First-principles data

t-Se was studied in PET-MAD-S 1.6 (machine-learned potential), where its elastic constant C44 equals 7.28 GPa and its Poisson's ratio (Hill average) equals 0.250. Measurements on it find a C44 of 14.9 GPa (hexagonal, single crystal, 300 K) and a Poisson's ratio of 0.27 (from measured elastic constants, ultrasonic). Within MACE-MPA-0 (machine-learned potential), Ni<sub>3</sub>Hg<sub>2</sub>Ga (space group P4/mmm, No. 123) is found to have an elastic constant C44 of 58.25 GPa and a Poisson's ratio (Hill average) of 0.359.